DFT results

compound; theory; result
boron impurity occupying silicon site 3 in plane 3, surrounded by 4 Si, at an amorphous Ti0.50Si0.50 contact on silicon (sample 7); HSE06+SOC; "ΔE_seg (bulk reference) -0.5 eV; ΔΦBn 0.479 eV"
oxygen on Ti(0001), after 100 L of O2 at 350 K; PET-MAD (a learned potential); "adsorption energy E_ads of the final O adatoms -6.80 eV; average O adsorption energy -7.11 eV"
Σ = 5 (100) twist boundary in Cu; LDA (CP2K, on a learned potential's structure, transmission mesh ang: 130); specific resistance 0.157 fΩ m²
substitutional phosphorus impurity at the amorphous-Ti0.50Si0.50-on-Si contact (sample 26, atomic plane 2, Si site 2, first shell of 1 Ti and 4 Si); DFT (r2SCAN); "volume change on adding the dopant 0.0983 Å3; residual energy following removal of the dopant impurity 0.00067 eV; unrecovered volume change after removing the dopant (magnitude) 0.067 Å3"
Ru (11-23) grain boundary (structure 2) with O at interstitial site 1; r²SCAN (CP2K, on a learned potential's structure, mesh ang: 28, transmission mesh ang: 130); specific resistance 0.716 fΩ m²
Σ3(112) grain boundary in Mo with O at interstitial site 1 and C at interstitial site 2, in a 2-fold supercell; LDA (CP2K, on a learned potential's structure, grid ry: 600, mesh ang: 28, transmission mesh ang: 130); specific resistance 1.280 fΩ m²
calcium diffusion step along an O-Si⁴⁺-O unit in +2.0%-strained amorphous SiO2 (structure A, around site 125, 156° and 133° Si-O-Si bridges); r²SCAN (CP2K, on a learned potential's structure); form. energy w.r.t. the atom in c-Si -1.67 eV
oxygen on Os(0001) at -2% strain; the mean of r²SCAN and BEEF-vdW; "adsorption energy ΔE_O at θ = 1/4 ML -2.40 eV; differential Ead of O (θ from 1/4 to 1/2 ML) -1.99 eV; Δφ(θ = 1/4 ML) 0.05 eV; O–surface stretching frequency at 1/4 ML 527 cm^-1; energy to exchange the top two layers with adsorbed oxygen 0.00 eV per atom"
oxygen on Co(0001) at -4.5% strain; RPA (GPAW, k points: 12); "adsorption energy ΔE_O at θ = 1/4 ML -2.53 eV; differential Ead of O (θ from 1/4 to 1/2 ML) -0.82 eV"
Σ13(510) Mo grain boundary with C substituted at the tight site; r²SCAN (VASP, on a learned potential's structure, cutoff ev: 450, mesh ang: 32, semicore: True); "E_seg per defect -1.43 eV; grain boundary formation energy 1.06 J m-2"
Σ11(332) molybdenum grain boundary containing an interstitial oxygen impurity at site 2; r²SCAN (our DFT code, on a learned potential's structure, mesh ang: 32); E_seg per defect -2.35 eV
tin impurity occupying silicon site 1 in plane 4, surrounded by 4 Si, at an amorphous Zr0.50Si0.50 contact on silicon (sample 2); DFT (r2SCAN); "volume change on adding the dopant 7.34 Å3; residual energy following removal of the dopant impurity 0.00066 eV; unrecovered volume change after removing the dopant (magnitude) 0.090 Å3"